First-principles data

compound  space group  case  method  Eg (DMFT, paramagnetic) [eV]  mass renormalisation factor within DMFT  DMFT-calculated electronic heat capacity coefficient per f.u. [mJ/(mol K²)]  maximum single-axis long-lived local moment of the paramagnetic phase from DMFT [μ_B]  largest instantaneous local magnetic moment along one axis from DMFT [μ_B]
Ni₂Pd₅Te  C2/m, monoclinic  u: 7.1, double counting: fixed, bands: pbesol, kelvin: 600  PBEsol+DMFT at 600 K with U = 7.1 eV and a fixed double counting, paramagnetic  0.0  2.18  74.0  0.60  1.08